formula, system, functional, remark, C 1s XPS peak position on a binding-energy scale zeroed at the adsorbate-free surface's vacuum level and calibrated with one measured line [eV]
α-cristobalite SiO2(101) with 4.9 single silanols per nm², "C atom (in C10H24MoN3; bonded to N and 3 C; one of 2 alike) of the adsorbed product of the step O-H* + Mo(NtBu)2(NMe2)2 → O-Mo(NtBu)2(NMe2)* + HNMe2, coverage 0.61 per nm²", r²SCAN ΔSCF on r²SCAN+rVV10 geometries, "its lab check passed, but had no case like this; the product may have lower forms", 291.23